First-principles data

AlBiLaO₆Sc (R3, No. 146); GGA-PBE (remark: without LO-TO splitting); highest zone-center phonon: 585 cm-1
hcp aluminum, -1.6% biaxial strain in the (0001) plane; GGA-PBE (remark: without LO-TO splitting); highest zone-center phonon: 308 cm-1
Ge₄Si₃Sn (I4̄2m, No. 121), +3.6% shear strain between [001] and [110]; GGA-PBEsol (remark: without LO-TO splitting); highest zone-center phonon: 403 cm-1
CdMgO₃Zn (Imm2, No. 44), -3% uniaxial strain along [100]; GGA-PBE (remark: without LO-TO splitting); highest zone-center phonon: 548 cm-1